DFT results

| formula | case | functional | remark | Arrhenius activation energy Ea,des for desorption of the intact molecule, T = 250 °C [eV] | log10(k_des/s⁻¹) for molecular desorption at 150 °C | log10(k_des/s⁻¹) for molecular desorption at 250 °C | log10(k_des/s⁻¹) for molecular desorption at 350 °C |
|---|---|---|---|---|---|---|---|
| amorphous Si3N4 surface with 4.3 NH2 nm⁻² and 4.3 NH nm⁻² | acetylacetone (enol) adsorbed, slab cell with a surface area of 1.16 nm² | transition-state theory on rev-vdW-DF2//r2SCAN+rVV10 | not checked against measurements; one patch of a glass that a learned potential made; the slab has a lower form | 0.55 | 10.8 | 12.0 | 12.9 |
| bare W(110) slab | methoxo(methyl)bis(methylcyclopentadienyl)hafnium adsorbed on a full inhibitor layer of pyridine (bound by pyridine → C5H4N* + ½ H2; 4.7 per nm²), less one molecule per cell,, slab cell with a surface area of 1.48 nm² | transition-state theory on rev-vdW-DF2//r2SCAN+rVV10 | not checked against measurements; the reference layer relaxed to a lower form; with estimated vibrations | 0.76 | 9.7 | 11.5 | 12.6 |